First-principles data

| Compound | Case | Method | Lowest Wiberg bond order from W to the ligand's phenolic O | Highest Wiberg bond order from W to the ligand's phenolic O | WBI(W–O_oxo) | W–hydroxido Wiberg BO | Lowest W–O(H2O) WBI | max. WBI(W–OH2) |
|---|---|---|---|---|---|---|---|---|
| uncharged aqueous species [WO(C₆H₄O₂)(OH)(H₂O)₂] | distorted octahedral, doublet, ligand bound by 2 phenolic O; ligand, in any protonation state: catecholate | ωB97M-V/SMD//B3LYP-D4 with no outer waters | 0.58 | 0.69 | 1.76 | 0.73 | 0.20 | 0.34 |